First-principles data

4H-SiC (P6_3mc, No. 186), germanium–aluminum defect pair (GeSi–AlSi), 4H polytype, charge 0, spin 1/2, on the hexagonal site of Si and the hexagonal site of Si, about C1 symmetry, nucleus: Si with 4 C at 1.88 to 1.89 Å, 7.88 Å from the atom with the most spin
functional: PBEsol on HSE06 geometries
remark: probably depends on the cell's size; rough, as it's sensitive to the k-mesh; the isotropic part lacks core polarization
isotropic ²⁹Si hyperfine coupling a: 6.12 MHz
axial ²⁹Si hyperfine coupling b (A∥ = a + 2b): -1.53 MHz